DFT results

| crystal | symmetry | method | result |
|---|---|---|---|
| BiMg$_2$ZrO$_6$ | R3 | r2SCAN | Bader volume averaged over Bi sites 15.6 Å^3; Bader volume averaged over Mg sites 4.7 Å^3; Bader volume averaged over Zr sites 10.5 Å^3; Bader volume averaged over O sites 14.1 Å^3 |
| Zr$_2$SeS$_2$ | C2/m | r2SCAN | Bader volume averaged over Zr sites 13.5 Å^3; Bader volume averaged over Se sites 28.8 Å^3; Bader volume averaged over S sites 25.9 Å^3 |
| CuHgZnF$_6$ | C2/c | r2SCAN+U | Bader volume averaged over Cu sites 9.0 Å^3; Bader volume averaged over Hg sites 18.8 Å^3; Bader volume averaged over Zn sites 8.5 Å^3; Bader volume averaged over F sites 13.9 Å^3 |
| ordered LaGe$_{1.5}$Si$_{0.5}$ | Fmmm | r2SCAN | Bader volume averaged over La sites 23.4 Å^3; Bader volume averaged over Ge sites 24.3 Å^3; Bader volume averaged over Si sites 22.5 Å^3 |